First-principles data

r2SCAN gives tetragonal Al5Pt2Ta (space group I4/mmm) an electronic DOS in a window of about ±0.2 eV centered on the Fermi energy of 0.293 states/eV per atom, a Hill shear modulus of 80.08 GPa, a VRH-averaged elastic modulus E of 203.8 GPa, a second-order elastic constant C11 of 253.4 GPa, a second-order elastic constant C12 of 106.8 GPa and a second-order elastic constant C13 of 114.1 GPa.
LDA+U+SOC gives tetragonal Gd2InNi2 (space group P4/mbm) an electronic DOS in a window of about ±0.2 eV centered on the Fermi energy of 0.668 states/eV per atom, a largest on-site spin moment of 6.888 μ_B and a largest magnitude of the atomic orbital moment μL of 0.012 μ_B.
PBEsol predicts that orthorhombic Cd4Se2SnTe3 (space group Imm2) has an electronic DOS in a window of about ±0.2 eV centered on the Fermi energy of 0.183 states/eV per atom.
PBEsol predicts that hexagonal Co5NiRh4 (space group P-6m2) (+3% uniaxial strain along [11-20]) has an electronic DOS in a window of about ±0.2 eV centered on the Fermi energy of 1.311 states/eV per atom, a spin polarization ratio near the Fermi energy of -10.84 %, a largest on-site spin moment of 1.744 μ_B, a strain energy of 9.960 meV/atom and a uniaxial tensile stress (negative in compression) of 8.574 GPa.
r2SCAN predicts that NbPd2 (space group Immm) (at 6 GPa) has an electronic DOS in a window of about ±0.2 eV centered on the Fermi energy of 0.573 states/eV per atom and a mean Fermi velocity ⟨vF⟩ of 5.904 10⁵ m/s.
rMS-RPBEl gives tetragonal GeHfTi (space group P4/nmm) (+3% biaxial strain in the (110) plane, other dimensions held) an electronic DOS in a window of about ±0.2 eV centered on the Fermi energy of 0.801 states/eV per atom.
r2SCAN predicts that orthorhombic Au5Cr (space group Cmmm) (-1.2% uniaxial strain along [010]) has an electronic DOS in a window of about ±0.2 eV centered on the Fermi energy of 0.308 states/eV per atom, a spin polarization ratio near the Fermi energy of -6.11 % and a largest on-site spin moment of 3.908 μ_B.
r2SCAN gives Ga5NP2As2 (space group R3m) (on the lattice of Al5NP2As2) an electronic DOS in a window of about ±0.2 eV centered on the Fermi energy of 0.049 states/eV per atom.
SCAN+rVV10 gives rhombohedral Cu3Ni3Zr2 (space group R32) an electronic DOS in a window of about ±0.2 eV centered on the Fermi energy of 0.419 states/eV per atom.
r2SCAN gives cubic F6NbSr (space group Fm-3m) (remark: doubtful: the average over energy may be far from the value at the Fermi level itself, and can even change the other way) an electronic DOS in a window of about ±0.2 eV centered on the Fermi energy of 1.821 states/eV per atom.
r2SCAN gives orthorhombic BMg2Pt4 (space group Cmmm) (-1% biaxial strain in the (001) plane) an electronic DOS in a window of about ±0.2 eV centered on the Fermi energy of 0.282 states/eV per atom, a strain energy of 3.484 meV/atom and an average of the two in-plane principal stresses (tension taken as positive) of -3.841 GPa.
rev-vdW-DF2 gives rhombohedral CrO2 (space group R3m) (on the lattice of MoO2) an electronic DOS in a window of about ±0.2 eV centered on the Fermi energy of 0.324 states/eV per atom, a mean Fermi velocity ⟨vF⟩ of 2.228 10⁵ m/s, a second-order elastic constant C33 of 17.35 GPa and a Poisson's ratio from the Hill-averaged bulk and shear moduli of 0.098.
HSE06 predicts that hexagonal B2Ga (space group P6/mmm) has an electronic DOS in a window of about ±0.2 eV centered on the Fermi energy of 0.133 states/eV per atom.
r2SCAN gives CuPt2CoAl4 (space group Cmmm) an electronic DOS in a window of about ±0.2 eV centered on the Fermi energy of 0.387 states/eV per atom.
PBEsol predicts that ScMnPt2 (space group P4/mmm) (-3.6% biaxial strain in the (001) plane, other dimensions held) has an electronic DOS in a window of about ±0.2 eV centered on the Fermi energy of 0.508 states/eV per atom, a mean Fermi velocity ⟨vF⟩ of 4.072 10⁵ m/s, a spin polarization ratio near the Fermi energy of -57.40 %, a largest on-site spin moment of 3.406 μ_B, an atomic orbital magnetic moment (most magnetic element) of 0.043 μ_B and a strain energy of 54.74 meV/atom.
PBEsol predicts that rhombohedral CNNbTa (space group R-3m) (+3.6% uniaxial strain along [0001], other dimensions held) has an electronic DOS in a window of about ±0.2 eV centered on the Fermi energy of 0.298 states/eV per atom, a strain energy of 21.07 meV/atom and a uniaxial tensile stress (negative in compression) of 17.17 GPa.
LDA predicts that hexagonal PTa (space group P-62m) has an electronic DOS in a window of about ±0.2 eV centered on the Fermi energy of 0.409 states/eV per atom.
r2SCAN predicts that orthorhombic Mo5Ta3 (space group Imm2) (at 4 GPa) has an electronic DOS in a window of about ±0.2 eV centered on the Fermi energy of 0.466 states/eV per atom.
LDA predicts that rhombohedral CdN2Si (space group R-3m) (on the lattice of CdCN2) has an electronic DOS in a window of about ±0.2 eV centered on the Fermi energy of 0.170 states/eV per atom and a mean Fermi velocity ⟨vF⟩ of 2.978 10⁵ m/s.
LDA predicts that CdO (space group Fm-3m) (+2% biaxial strain in the (110) plane) has an electronic DOS in a window of about ±0.2 eV centered on the Fermi energy of 0.208 states/eV per atom and a mean Fermi velocity ⟨vF⟩ of 2.280 10⁵ m/s.
r2SCAN predicts that tetragonal AlGaMg6 (space group P4/mmm) has an electronic DOS in a window of about ±0.2 eV centered on the Fermi energy of 0.368 states/eV per atom, a Hill shear modulus of 26.63 GPa, a VRH-averaged elastic modulus E of 67.55 GPa, a second-order elastic constant C11 of 77.77 GPa, a second-order elastic constant C12 of 33.71 GPa and a second-order elastic constant C13 of 34.34 GPa.
HISS gives Fe5Al3 (space group Cmmm) (+0.75% uniaxial strain along [001]) (remark: doubtful: the cells may be in different spin or electronic states, so their differences needn't come from the stated change) an electronic DOS in a window of about ±0.2 eV centered on the Fermi energy of 0.223 states/eV per atom, a spin polarization ratio near the Fermi energy of 13.53 % and a largest on-site spin moment of 2.873 μ_B.
vdW-DF2 gives hexagonal AlSb (space group P63/mmc) an electronic DOS in a window of about ±0.2 eV centered on the Fermi energy of 0.529 states/eV per atom and a mean Fermi velocity ⟨vF⟩ of 7.258 10⁵ m/s.
PBEsol predicts that Ag4Al3 (space group I4mm) (+2.4% biaxial strain in the (001) plane) has an electronic DOS in a window of about ±0.2 eV centered on the Fermi energy of 0.402 states/eV per atom and an average of the two in-plane principal stresses (tension taken as positive) of 1.408 GPa.